| Crystal | Symmetry | Theory | Calculated energy band gap [eV] |
|---|---|---|---|
| tetragonal ZrOS | - | G0W0 with spin-orbit coupling | 1.80 |
| Ra4Ba4PtHf7O24 | P-3m1, no. 164 | r2SCAN | 3.15 |